Calcium at the silicon position in 3C-carborundum (each chemical potential set to the energy per atom of the pure element) was studied in rev-vdW-DF2 with HSE06 band edges (remark: not converged with the cell's size; not checked against measurements), where its formation energy (E_F = E_g/2) equals 6.10 eV and its equilibrium charge state for a mid-gap Fermi level equals 0.00 e.
Tantalum at the aluminum position in In3AlAs4 (indium aluminum arsenide) in P-43m (ordered alloy, chemical potentials referenced to the elemental phases) was studied in rev-vdW-DF2 with HSE06 band edges (remark: not checked against measurements), where its formation energy (E_F = E_g/2) equals 2.18 eV and its equilibrium charge state for a mid-gap Fermi level equals 2 e.